1. cubic TiFeCo$_2$ (Fm-3m, cubic), transition: Curie: PBE linear response, Monte Carlo Curie point from linear-response theory 1150 K